Calculated properties

Crystal; Space group; Method; Result
AlAsO4; I-4; Boltzmann equation in r²SCAN; "Wigner coherence term as a fraction of the total lattice thermal conductivity at 300 K (r2SCAN, Boltzmann transport) 2.96 %; ratio of maximum to minimum directional lattice thermal conductivity at 300 K from the Boltzmann transport equation with the r2SCAN functional 1.48; lowest directional κ_L at 300 K (r2SCAN, phonon BTE) 5.76 W m⁻¹ K⁻¹; average relative linewidth ⟨Γ/ω⟩ at 300 K from the r2SCAN phonon Boltzmann equation 2.53 %; κ_l,avg at T = 300 K (r²SCAN) 7.6 W m⁻¹ K⁻¹"
Re2SeS3; Imm2; Boltzmann equation in r²SCAN; "Wigner coherence term as a fraction of the total lattice thermal conductivity at 300 K (r2SCAN, Boltzmann transport) 0.00 %; lattice thermal conductivity anisotropy κ_max/κ_min at 300 K (dispersion-corrected r2SCAN) 1.1; lowest directional κ_L at 300 K (r2SCAN, phonon BTE) 21.88 W m⁻¹ K⁻¹; average frequency-normalised phonon broadening at 300 K from r2SCAN including dispersion interactions 0.2 %; directionally averaged lattice thermal conductivity κ_L at 300 K from the r2SCAN phonon BTE 22.88 W m⁻¹ K⁻¹"
MgNi3O7; P-1; Boltzmann equation in r²SCAN; "Wigner coherence term as a fraction of the total lattice thermal conductivity at 300 K (r2SCAN, Boltzmann transport) 2.53 %; lattice thermal conductivity anisotropy κ_max/κ_min at 300 K (r2SCAN) 13.2; lowest directional κ_L at 300 K (r2SCAN) 2.83 W m⁻¹ K⁻¹; mode-averaged phonon linewidth normalized by frequency at 300 K with the r2SCAN meta-GGA 0.8 %; directionally averaged lattice thermal conductivity κ_L at 300 K from the r2SCAN phonon BTE 24.74 W m⁻¹ K⁻¹"
silver magnesium aluminum selenide AgMg2AlSe4; I-42m; Boltzmann equation in r²SCAN+rVV10; "Wigner coherence term as a fraction of the total lattice thermal conductivity at 300 K (r2SCAN, Boltzmann transport) 3.88 %; ratio of maximum to minimum directional lattice thermal conductivity at 300 K from the Boltzmann transport equation with the r2SCAN functional 1.06; κ_lat along the lowest-conductivity axis (T = 300 K, r2SCAN+rVV10) 2.50 W m⁻¹ K⁻¹; average relative linewidth ⟨Γ/ω⟩ at 300 K from the r2SCAN phonon Boltzmann equation 2.00 %; directionally averaged lattice thermal conductivity κ_L at 300 K from the r2SCAN phonon BTE 2.60 W m⁻¹ K⁻¹"
aluminum rhodium oxide AlRhO3; C2/m; Boltzmann equation in r²SCAN; "Wigner coherence term as a fraction of the total lattice thermal conductivity at 300 K (r2SCAN, Boltzmann transport) 0.30 %; ratio of maximum to minimum directional lattice thermal conductivity at 300 K from the Boltzmann transport equation with the r2SCAN functional 2.87; lowest directional κ_L at 300 K (r2SCAN, phonon BTE) 32.23 W m⁻¹ K⁻¹; average relative linewidth ⟨Γ/ω⟩ at 300 K from the r2SCAN phonon Boltzmann equation 0.44 %; directionally averaged lattice thermal conductivity κ_L at 300 K from the r2SCAN phonon BTE 57.11 W m⁻¹ K⁻¹"
zinc cobalt sulfide ZnCoS2; P-4m2; Boltzmann equation in r²SCAN+rVV10; "Wigner coherence term as a fraction of the total lattice thermal conductivity at 300 K (r2SCAN, Boltzmann transport) 0.66 %; average relative linewidth ⟨Γ/ω⟩ at 300 K from the r2SCAN phonon Boltzmann equation 1.10 %"
PbSnGeTe3; Cm; Boltzmann equation in r²SCAN+rVV10; "Wigner coherence term as a fraction of the total lattice thermal conductivity at 300 K (r2SCAN, Boltzmann transport) 18.83 %; ratio of maximum to minimum directional lattice thermal conductivity at 300 K from the Boltzmann transport equation with the r2SCAN functional 1.49; lowest directional κ_L at 300 K (r2SCAN, phonon BTE) 0.74 W m⁻¹ K⁻¹; average relative linewidth ⟨Γ/ω⟩ at 300 K from the r2SCAN phonon Boltzmann equation 4.07 %; directionally averaged lattice thermal conductivity κ_L at 300 K from the r2SCAN phonon BTE 0.91 W m⁻¹ K⁻¹"
hafnium titanium oxide HfTi3O8; P-1; Boltzmann equation in r²SCAN; "Wigner coherence term as a fraction of the total lattice thermal conductivity at 300 K (r2SCAN, Boltzmann transport) 22.66 %; ratio of maximum to minimum directional lattice thermal conductivity at 300 K from the Boltzmann transport equation with the r2SCAN functional 1.21; lowest directional κ_L at 300 K (r2SCAN, phonon BTE) 3.46 W m⁻¹ K⁻¹; average relative linewidth ⟨Γ/ω⟩ at 300 K from the r2SCAN phonon Boltzmann equation 3.06 %; directionally averaged lattice thermal conductivity κ_L at 300 K from the r2SCAN phonon BTE 3.92 W m⁻¹ K⁻¹; r2SCAN orientationally averaged lattice thermal conductivity κ_lat for 20 nm grains at 300 K 2.6 W m⁻¹ K⁻¹"